product complex of the gas-phase reaction MoOF4 + Si(OH)3(Si(OH)3) → MoO(Si(OH)3)F3 + SiF(OH)3, singlet; second reactant: a molecular model of an oxygen vacancy, which is an Si-Si bond; surface modeled: silica
functional: ωB97X-D3(BJ)
molybdenum–fluorine distance for the bond that the reaction cleaves: 4.04 angstrom
Mayer bond order of the reaction's scissile Mo–F bond: 0.00
length of the Si-Si bond cleaved in the reaction: 4.07 angstrom
Mayer bond order of the breaking Si–Si bond: 0.00
separation of the molybdenum and silicon atoms between which the reaction forms a bond: 2.57 angstrom
Mayer bond order (MBO) of the Mo–Si bond created during the reaction: 0.84

transition state for the gas-phase protolysis reaction MoF6 + HCOOH → Mo(HCOO)F5 + HF, singlet reaction channel
functional: ωB97X-V
r(Mo–F) for the bond being broken: 2.85 angstrom
Mo-F Mayer bond order (breaking bond): 0.18
r(H–O) for the bond being broken: 1.64 angstrom
H-O Mayer bond order (breaking bond): 0.11
Mo-O distance (forming bond): 1.91 angstrom
MBO of the forming Mo–O bond: 0.85

abstraction saddle point of the gas-phase reaction MoF6 + CH3 → MoF5 + CH3F, doublet-state reaction
functional: ωB97X-D3(BJ)
r(Mo–F) for the bond being broken: 1.85 angstrom
Mo-F Mayer bond order (breaking bond): 0.83
C-F distance (forming bond): 2.28 angstrom
MBO of the forming C–F bond: 0.10

the product complex of the gas-phase abstraction MoF5 + SiH3 → MoF4 + SiH3F, triplet
functional: ωB97X-D3(BJ)
molybdenum–fluorine distance for the bond that the reaction cleaves: 2.29 angstrom
Mayer bond order of the reaction's scissile Mo–F bond: 0.18
separation of the silicon and fluorine atoms between which the reaction forms a bond: 1.65 angstrom
Mayer bond order (MBO) of the Si–F bond created during the reaction: 0.84

gas-phase reaction MoO2F2 + SiH3N(CH3)2 → MoO2(N(CH3)2)F + SiH3F
functional: ωB97X-D3(BJ)
length of the reacting Mo–F bond in the first reactant: 1.84 angstrom
Mo-F Mayer BO (reacting bond, reactant 1): 0.82
net charge on the Mo atom in reactant 1 by Hirshfeld partitioning: 1.10 e
Si–N bond length (reacting bond, second reactant): 1.72 angstrom
Si–N Mayer bond order in the second reactant (reacting bond): 1.11
Hirshfeld charge at the Si center of the second reactant: 0.34 e

the gas-phase reaction MoOF4 + SiH3OSiOSiH3 → MoO(SiF(OSiH3)2)F3, second reactant: a molecular model of a twofold Si, which is a silylene; surface modeled: silica
functional: ωB97X-D3(BJ)
d(Mo–F) of the broken bond in the product: 3.24 angstrom
Mayer bond order (MBO) of the cleaved Mo–F bond in the product: 0.02
new Mo–Si bond length in the product: 2.54 angstrom
product Mayer bond order for the newly created Mo–Si bond: 0.83
new Si–F bond length in the product: 1.60 angstrom
product Mayer bond order for the newly created Si–F bond: 1.16

gas-phase ligand-exchange reaction MoO2F2 + SiH2Cl2 → MoH(O)2F + SiHCl2F
functional: ωB97X-D3(BJ)
length of the reacting Mo–F bond in the first reactant: 1.84 angstrom
Mo-F Mayer BO (reacting bond, reactant 1): 0.82
net charge on the Mo atom in reactant 1 by Hirshfeld partitioning: 1.10 e
Si–H bond length (reacting bond, second reactant): 1.47 angstrom
Si–H Mayer bond order in the second reactant (reacting bond): 0.94
Hirshfeld charge at the Si center of the second reactant: 0.35 e

the gas-phase ligand exchange MoO2F2 + Al(CH3)3 → MoO2(CH3)F + Al(CH3)2F
functional: ωB97X-D3(BJ)
length of the reacting Mo–F bond in the first reactant: 1.84 angstrom
Mo-F Mayer BO (reacting bond, reactant 1): 0.82
net charge on the Mo atom in reactant 1 by Hirshfeld partitioning: 1.10 e
Al–C bond length (reacting bond, second reactant): 1.96 angstrom
Al–C Mayer bond order in the second reactant (reacting bond): 1.05
Hirshfeld charge at the Al center of the second reactant: 0.59 e

the product complex of the gas-phase ligand exchange MoO2F2 + Al(C2H5)3 → MoO2(C2H5)F + Al(C2H5)2F, singlet
functional: ωB97X-D3(BJ)
molybdenum–fluorine distance for the bond that the reaction cleaves: 2.27 angstrom
Mayer bond order of the reaction's scissile Mo–F bond: 0.28
aluminum–carbon distance for the bond that the reaction cleaves: 3.88 angstrom
Mayer bond order of the reaction's scissile Al–C bond: 0.00
separation of the molybdenum and carbon atoms between which the reaction forms a bond: 2.08 angstrom
Mayer bond order (MBO) of the Mo–C bond created during the reaction: 1.10

the gas-phase reaction MoO2Br2 + SiF(OSiH3)3 → MoO2BrF + SiBr(OSiH3)3, second reactant: a molecular model of a fluoride; surface modeled: silica
functional: ωB97X-D3(BJ)
new Mo–F bond length in the first product: 1.84 angstrom
MBO of the newly formed Mo–F bond in product 1: 0.82
q_Hirshfeld(Mo) in product 1: 0.96 e
r_Si–Br (new bond in product 2): 2.22 angstrom
Mayer bond order between the newly bonded Si and Br atoms in the second product: 1.08
net charge on the second product's reaction-site silicon from Hirshfeld population analysis: 0.55 e

gas-phase ligand-exchange reaction MoO2F2 + AlH3 → MoH(O)2F + AlH2F
functional: ωB97X-D3(BJ)
length of the reacting Mo–F bond in the first reactant: 1.84 angstrom
Mo-F Mayer BO (reacting bond, reactant 1): 0.82
net charge on the Mo atom in reactant 1 by Hirshfeld partitioning: 1.10 e
Al–H bond length (reacting bond, second reactant): 1.59 angstrom
Al–H Mayer bond order in the second reactant (reacting bond): 0.95
Hirshfeld charge at the Al center of the second reactant: 0.49 e

reaction intermediate of MoOF4 + Al(CH3)3 → MoO(CH3)F3 + Al(CH3)2F (ligand exchange, gas phase), singlet state, old and new bonds both present
functional: ωB97X-V
molybdenum–fluorine distance for the bond that the reaction cleaves: 2.04 angstrom
Mayer bond order of the reaction's scissile Mo–F bond: 0.41
aluminum–carbon distance for the bond that the reaction cleaves: 2.11 angstrom
Mayer bond order of the reaction's scissile Al–C bond: 0.55
separation of the molybdenum and carbon atoms between which the reaction forms a bond: 2.47 angstrom
Mayer bond order (MBO) of the Mo–C bond created during the reaction: 0.60

gas-phase reaction MoOF4 + Si(OH)2(OSiH3)2 → MoO(OSi(OH)(OSiH3)2)F3 + HF, second reactant: a molecular model of a geminal silanol; surface modeled: silica
functional: ωB97X-D3(BJ)
length of the reacting Mo–F bond in the first reactant: 1.84 angstrom
Mo-F Mayer BO (reacting bond, reactant 1): 0.90
net charge on the Mo atom in reactant 1 by Hirshfeld partitioning: 1.13 e
H–O bond length (reacting bond, second reactant): 0.96 angstrom
H–O Mayer bond order in the second reactant (reacting bond): 0.93

reaction intermediate of MoF6 + TiCl4 → MoClF5 + TiCl3F (ligand exchange, gas phase), singlet state, old and new bonds both present
functional: ωB97X-D3(BJ)
molybdenum–fluorine distance for the bond that the reaction cleaves: 2.05 angstrom
Mayer bond order of the reaction's scissile Mo–F bond: 0.45
titanium–chlorine distance for the bond that the reaction cleaves: 2.37 angstrom
Mayer bond order of the reaction's scissile Ti–Cl bond: 0.64
separation of the molybdenum and chlorine atoms between which the reaction forms a bond: 2.58 angstrom
Mayer bond order (MBO) of the Mo–Cl bond created during the reaction: 0.67

the reactant complex of the gas-phase ligand exchange MoF6 + Al(CH3)3 → Mo(CH3)F5 + Al(CH3)2F, singlet
functional: ωB97X-D3(BJ)
molybdenum–fluorine distance for the bond that the reaction cleaves: 1.86 angstrom
Mayer bond order of the reaction's scissile Mo–F bond: 0.76
aluminum–carbon distance for the bond that the reaction cleaves: 1.96 angstrom
Mayer bond order of the reaction's scissile Al–C bond: 1.06
separation of the molybdenum and carbon atoms between which the reaction forms a bond: 4.07 angstrom
Mayer bond order (MBO) of the Mo–C bond created during the reaction: 0.00

the reactant complex of the gas-phase ligand exchange MoF5 + Al(CH3)2Cl → MoClF4 + Al(CH3)2F, doublet
functional: ωB97X-V
molybdenum–fluorine distance for the bond that the reaction cleaves: 2.27 angstrom
Mayer bond order of the reaction's scissile Mo–F bond: 0.24
aluminum–chlorine distance for the bond that the reaction cleaves: 2.09 angstrom
Mayer bond order of the reaction's scissile Al–Cl bond: 1.23
separation of the molybdenum and chlorine atoms between which the reaction forms a bond: 4.86 angstrom
Mayer bond order (MBO) of the Mo–Cl bond created during the reaction: 0.00

gas-phase ligand-exchange reaction MoOF4 + SiH2Cl2 → MoOClF3 + SiH2ClF
functional: ωB97X-D3(BJ)
length of the reacting Mo–F bond in the first reactant: 1.84 angstrom
Mo-F Mayer BO (reacting bond, reactant 1): 0.90
net charge on the Mo atom in reactant 1 by Hirshfeld partitioning: 1.13 e
Si–Cl bond length (reacting bond, second reactant): 2.04 angstrom
Si–Cl Mayer bond order in the second reactant (reacting bond): 1.18
Hirshfeld charge at the Si center of the second reactant: 0.35 e

the transition state of the gas-phase protolysis MoF5 + HI → MoF4I + HF, doublet path
functional: ωB97X-D3(BJ)
r(Mo–F) for the bond being broken: 2.02 angstrom
Mo-F Mayer bond order (breaking bond): 0.55
r(H–I) for the bond being broken: 1.78 angstrom
H-I Mayer bond order (breaking bond): 0.64
Mo-I distance (forming bond): 2.86 angstrom
MBO of the forming Mo–I bond: 0.69